AlN(11-20) (clean surface), reaction AlCl3(g) → AlCl2* + Cl* (dissociative adsorption; AlCl2 goes to the N atom and Cl to the Al atom) at two bonded surface atoms (bare Al and bare N), 1.07 nm² cell / r2SCAN+rVV10 (remark: charges from the smooth valence density) / total Bader charge of the atoms that came from the gas, with the products adsorbed: -0.12 e